crystal	system	functional	remark	energy of the final state relative to the initial state [eV]
an O vacancy near the interface of amorphous HfO2 on amorphous In2O3	1.0 Å into the amorphous HfO2 from interface 1, total charge 0, reaction: the O vacancy + H2 → 2 H on its cations	HSE	one path at one site in one model; an end point may not be fully relaxed; may include a change elsewhere in the stack; the path dips below its start; not checked against measurements	-1.11
an O vacancy near the interface of monoclinic HfO2(001) on amorphous SiO2	2.2 Å into the amorphous SiO2 from interface 1, total charge 0, reaction: among the atoms of Si-Si + HF, a step that breaks Hf-F, O-Si, Si-F, Si-O and Si-H and forms Si-H and Si-F	HSE	one path at one site in one model; not checked against measurements	1.89
regular O site near the a-Al2O3/bixbyite In2O3(001) interface	5.2 Å into the amorphous Al2O3 from interface 1, total charge +1, reaction: among the atoms of O-H, a step that breaks Al-O, Al-O and O-H and forms In-O, Al-O, Al-O, Al-O and O-H	HISS	one path at one site in one model; not checked against measurements	-0.72
near-interface N dangling bond back-bonded to three Ga atoms in Al2O3/GaN(0001)	1.1 Å into the GaN from interface 2, the N face, (000-1), of GaN against Al2O3, total charge +1, reaction: among the atoms of N-H + H on an anion, a step that breaks N-H and O-H and forms N-H, Al-O and O-H	HSE	one path at one site in one model; the reactants have a lower arrangement; not checked against measurements	-0.93
oxygen vacancy (V_O) close to the interface between amorphous SiO2 and amorphous InGaZnO4	0.8 Å into the amorphous InGaZnO4 from interface 1, total charge 0, reaction: among the atoms of the O vacancy + H2, a step that breaks Ga-H, In-O, In-O, In-Si and O-H and forms Ga-H, In-O, In-O and Si-H	HISS	one path at one site in one model; not checked against measurements	-0.34
regular In–O bond near the interface between amorphous In3GaZn2O8 and amorphous Al2O3 on top of it	3.3 Å into the amorphous In3GaZn2O8 from interface 2, total charge 0, reaction: among the atoms of In-O + HF, a step that breaks Zn-O and O-H and forms Zn-O, Zn-O and O-H	HISS	one path at one site in one model; not checked against measurements	-0.37
near-interface regular Si-Si bond in SiO2 on Si(001)	0.2 Å into the amorphous SiO2 from interface 2, total charge 0, reaction: Si-Si + H2 → Si-H + H-Si	RPBE	one path at one site in one model; not checked against measurements	0.36
Ga dangling bond back-bonded to three N atoms near the interface of SiO2 on the polar faces of GaN	0.7 Å into the GaN from interface 1, the Ga face, (0001), of GaN against SiO2, total charge 0, reaction: Ga-H + H′2 → Ga-H′ + HH′	HISS	one path at one site in one model; an end point may not be fully relaxed; the path dips below its end; not checked against measurements	-0.40
Ge dangling bond back-bonded to three Ge atoms near the GeO2/Ge(001) interface	1.5 Å into the Ge from interface 2, total charge 0, reaction: Ge-H → bare Ge + H in a nearby bond	HISS	one path at one site in one model; may include a change elsewhere in the stack; the products have a lower arrangement; not checked against measurements	1.47
regular Al–O bond near the interface between amorphous Al2O3 and amorphous HfO2 on top of it	0.3 Å into the amorphous Al2O3 from interface 2, total charge 0, reaction: among the atoms of Al-O + H2, a step that breaks H-H and forms Hf-H, Hf-H and O-H	RPBE	one path at one site in one model; not checked against measurements	1.12
near-interface N dangling bond back-bonded to three Ga atoms in Al2SiO5/GaN(0001)	1.1 Å into the GaN from interface 2, the N face, (000-1), of GaN against Al2SiO5, total charge 0, reaction: among the atoms of N• + H2, a step that breaks N-H and forms N-H	RPBE	one path at one site in one model; not checked against measurements	0.00
an As dangling bond (backed by two Ga and one As) near the interface of Al2O3 on As-terminated GaAs(001)	1.6 Å into the GaAs from interface 2, the lower As-terminated (001) face of GaAs against Al2O3, total charge 0, reaction: As-H → bare As + H in a nearby bond	HSE	one path at one site in one model; the bonds that change differ from those named; not checked against measurements	-0.46